1. Ge2 Mn1 Pd1 Sr1 (100) surface (I4̄m2), t_film = 6.4 Å: HSE06 (remark: doubtful: it includes the strain energy of another functional's geometry) surface energy γ 1.10 J/m²
2. Co1 Fe4 Ni1 Pt2 (110) surface (P4mm), t_film = 5.7 Å: MACE-MPA-0 (machine-learned potential) surface energy γ 2.10 J/m²
3. Ag1 La1 Zn2 (100) surface (Pnma), t_film = 10.5 Å: r²SCAN+SOC (remark: doubtful: it includes the strain energy of another functional's geometry) surface energy γ 1.11 J/m²
4. NiAu5 (C2/m), (100) surface, 4.4 Å film: EAM (force field) (remark: doubtful: the cell's symmetry or starting geometry may have kept it from a lower structure) surface energy γ 1.21 J/m²
5. MnFeCoPd (P4mm), (110) surface, 7.7 Å film: PBEsol surface energy γ 2.19 J/m²
6. 1T-PdSe2 (P-3m1), (11-20) surface, 7.5 Å film: LDA (remark: doubtful: it includes the strain energy of another functional's geometry) surface energy γ 1.00 J/m²
7. O5 Sc2 Sr2 (010) surface (C2/m), t_film = 8.2 Å: HSE06 surface energy γ 1.00 J/m²
8. Au1 Bi1 Ca1 (110) surface (F4̄3m), t_film = 14.5 Å: PBEsol surface energy γ 0.75 J/m²
9. Al1 Cu1 Ir1 Ti1 (110) surface (F4̄3m), t_film = 8.5 Å: PBEsol surface energy γ 1.95 J/m²
10. Hg2 S3 Zn1 (100) surface (Cmc2₁), t_film = 18.1 Å: r2SCAN surface energy γ 0.24 J/m²
11. As3 Ga2 In1 (110) surface (C222₁), t_film = 5.5 Å: HISS (remark: doubtful: it includes the strain energy of another functional's geometry) surface energy γ 0.83 J/m²
12. C1 Ga2 V6 (101) surface (I4/mmm), t_film = 13.2 Å: LDA (remark: doubtful: it includes the strain energy of another functional's geometry) surface energy γ 2.78 J/m²
13. CoCu8 (I4/mmm), (001) surface, 7.1 Å film: HSE06 (remark: doubtful: it includes the strain energy of another functional's geometry) surface energy γ 1.44 J/m²
14. In3 Pd2 Sc3 (101̄0) surface (P6̄2m), t_film = 12.8 Å: PET-MAD-S 1.6 (machine-learned potential) surface energy γ 1.56 J/m²
15. Co1 Mo2 W2 (010) surface (Cm), t_film = 4.7 Å: HISS (remark: doubtful: it includes the strain energy of another functional's geometry) surface energy γ 3.57 J/m²
16. GdAlO₃ perovskite (100) surface (Pnma), t_film = 5.3 Å: rigid-ion Morse (force field) surface energy γ 1.51 J/m²
17. Au8 In1 (100) surface (C2/m), t_film = 17.2 Å: GAM (remark: doubtful: it includes the strain energy of another functional's geometry) surface energy γ 0.71 J/m²
18. ZrTiC2 (R-3m), (11-20) surface, 9.5 Å film: PBEsol surface energy γ 3.55 J/m²
19. Al1 Cu1 S1 Se1 (010) surface (Cc), t_film = 11.5 Å: LDA (remark: doubtful: it includes the strain energy of another functional's geometry) surface energy γ 0.64 J/m²
20. RbBaBr3 (Pmmn), (100) surface, 12.2 Å film: MACE-MPA-0 (machine-learned potential) surface energy γ 0.21 J/m²
21. W4Mo3 (C2/m), (110) surface, 8.6 Å film: HSE06 (remark: doubtful: it includes the strain energy of another functional's geometry) surface energy γ 3.88 J/m²
22. Cs1 Li1 Mg1 S2 (100) surface (I4̄m2), t_film = 8.3 Å: PBEsol surface energy γ 0.49 J/m²
23. SrRuRhSi2 (I-4m2), (100) surface, 8.3 Å film: PET-MAD-S 1.6 (machine-learned potential) surface energy γ 1.81 J/m²
24. Ag3 Pt1 (100) surface (I4/mmm), t_film = 4.0 Å: vdW-DF3-opt1 (remark: doubtful: it includes the strain energy of another functional's geometry) surface energy γ 1.40 J/m²
25. ordered MgSe₀.₂₅Te₀.₇₅ (112̄0) surface (R3m), t_film = 11.2 Å: PBEsol+D3(BJ) (remark: doubtful: it includes the strain energy of another functional's geometry) surface energy γ 0.60 J/m²
26. Ge4 Ni3 Pd4 Ti1 (001) surface (P4̄2m), t_film = 12.8 Å: HSE06 (remark: doubtful: it includes the strain energy of another functional's geometry) surface energy γ 0.85 J/m²
27. Ca3 N2 (112̄0) surface (P3̄m1), t_film = 9.6 Å: r²SCAN+rVV10 surface energy γ 1.20 J/m²
28. Sc1 Te2 (100) surface (Immm), t_film = 11.7 Å: PET-OMAD-S (machine-learned potential) surface energy γ 0.73 J/m²
29. Li2HgSiSe4 (I-42m), (100) surface, 14.3 Å film: SevenNet-0 (machine-learned potential) surface energy γ 0.30 J/m²
30. ordered Mg₀.₅Hg₀.₅S (010) surface (Pna2₁), t_film = 4.1 Å: TM (remark: doubtful: it includes the strain energy of another functional's geometry) surface energy γ 0.40 J/m²
31. TiNb2Ru3 (P-3m1), (10-10) surface, 7.6 Å film: vdW-DF3-opt2 (remark: doubtful: it includes the strain energy of another functional's geometry) surface energy γ 2.60 J/m²
32. P1 Pt1 Tb1 (112̄0) surface (P6̄m2), t_film = 4.1 Å: LDA+U (remark: doubtful: it includes the strain energy of another functional's geometry) surface energy γ 1.51 J/m²